Computed values

Fm-3m SrCl2(110) on P-421m BaS3(001)
functional: r2SCAN+rVV10 with HSE06 band edges
band offset VBM(SrCl$_{2}$) − VBM(BaS$_{3}$): -0.995 eV
band offset CBM(SrCl$_{2}$) − CBM(BaS$_{3}$): 3.20 eV

F-43m HoNiSb(110) on Fm-3m SrS(100)
functional: r2SCAN+rVV10 with HSE06 band edges
remark: 4f levels left out
band offset VBM(HoNiSb) − VBM(SrS): 2.33 eV
band offset CBM(HoNiSb) − CBM(SrS): -0.672 eV

Co$_{3}$O$_{4}$ (100) covered by orthorhombic CaSnO$_{3}$ (010)
functional: r2SCAN+rVV10 with HSE06 band edges
band offset VBM(CaSnO$_{3}$) − VBM(Co$_{3}$O$_{4}$): -1.21 eV
band offset CBM(CaSnO$_{3}$) − CBM(Co$_{3}$O$_{4}$): -0.204 eV

InVO$_{4}$ (011) covered by ZnO (11$\bar{2}$0)
functional: r2SCAN+rVV10 with HSE06 band edges
band offset VBM(ZnO) − VBM(InVO$_{4}$): 1.13 eV
band offset CBM(ZnO) − CBM(InVO$_{4}$): -1.00 eV

Fm-3m AgCl(100) on P-3m1 Ba3MgNb2O9(01-11)
functional: r2SCAN+rVV10 with HSE06 band edges
band offset VBM(AgCl) − VBM(Ba$_{3}$MgNb$_{2}$O$_{9}$): 1.63 eV
band offset CBM(AgCl) − CBM(Ba$_{3}$MgNb$_{2}$O$_{9}$): -0.269 eV

Pm-3m BaZrO3(100) on P42/mnm TiO2(100)
functional: r2SCAN+rVV10 with HSE06 band edges
band offset VBM(BaZrO$_{3}$) − VBM(TiO$_{2}$): 0.288 eV
band offset CBM(BaZrO$_{3}$) − CBM(TiO$_{2}$): 1.59 eV

TaBO$_{4}$ (110) covered by RbF (100)
functional: r2SCAN+rVV10 with HSE06 band edges
band offset VBM(RbF) − VBM(TaBO$_{4}$): -1.05 eV
band offset CBM(RbF) − CBM(TaBO$_{4}$): 1.40 eV

InGaSb$_{2}$ (001) [zincblende (100)] covered by SrNiF$_{6}$ (11$\bar{2}$0)
functional: r2SCAN+rVV10 with HSE06 band edges
band offset VBM(SrNiF$_{6}$) − VBM(InGaSb$_{2}$): -3.58 eV
band offset CBM(SrNiF$_{6}$) − CBM(InGaSb$_{2}$): 0.144 eV

NiCl$_{2}$ (0001) covered by MgCl$_{2}$ (0001)
functional: r2SCAN+rVV10 with HSE06 band edges
band offset VBM(MgCl$_{2}$) − VBM(NiCl$_{2}$): -0.710 eV
band offset CBM(MgCl$_{2}$) − CBM(NiCl$_{2}$): 2.06 eV

Cu$_{2}$GeSe$_{3}$ (010) covered by NaI (110)
functional: r2SCAN+rVV10 with HSE06 band edges
band offset VBM(NaI) − VBM(Cu$_{2}$GeSe$_{3}$): -1.35 eV
band offset CBM(NaI) − CBM(Cu$_{2}$GeSe$_{3}$): 2.64 eV

Fm-3m RbF(100) on Fddd Sc2Se3(001), fit 2
functional: r2SCAN+rVV10 with HSE06 band edges
band offset VBM(RbF) − VBM(Sc$_{2}$Se$_{3}$): -4.37 eV
band offset CBM(RbF) − CBM(Sc$_{2}$Se$_{3}$): 2.12 eV

Ba$_{2}$ZnN$_{2}$ (110) covered by BaTiSi$_{3}$O$_{9}$ (0001)
functional: r2SCAN+rVV10 with HSE06 band edges
band offset VBM(BaTiSi$_{3}$O$_{9}$) − VBM(Ba$_{2}$ZnN$_{2}$): -3.11 eV
band offset CBM(BaTiSi$_{3}$O$_{9}$) − CBM(Ba$_{2}$ZnN$_{2}$): 0.772 eV